* hexagonal Y2ZnPbBi (space group P6_3/mmc), pair: Bi Pb: PET-MAD scaled to r2SCAN, in a cluster expansion on structures that the potential relaxed and DFT didn't (remark: or higher) disordering temperature by a learned potential's cluster expansion, scaled to DFT 4000 K, temperature of full disorder by a learned potential's cluster expansion, scaled to DFT 4000 K
* rhombohedral Cr2SbAsO6 (space group R3), pair: As Sb: PET-OMATPES scaled to r2SCAN+rVV10, in a cluster expansion on structures that the potential relaxed and DFT didn't disordering temperature by a learned potential's cluster expansion, scaled to DFT 462 K, temperature of full disorder by a learned potential's cluster expansion, scaled to DFT 480 K, share of antisites at 1000 K by a learned potential's cluster expansion, scaled to DFT 50 %, ordering energy by a learned potential's cluster expansion, scaled to DFT 6 meV per atom